compound  space group  system  measured  theory  calculated minimum direct energy gap [eV]
half-Heusler lithium zinc arsenide  #216  (110) facet, 16.6 Å thin film  bulk LiZnAs (F-43m): band gap 1.5 eV (direct)  HSE06  1.548
monoclinic ordered In$_{0.5}$Ga$_{0.5}$Se$_{0.75}$Te$_{0.25}$  #6  -  -  r2SCAN+D3(BJ)-ATM  0.738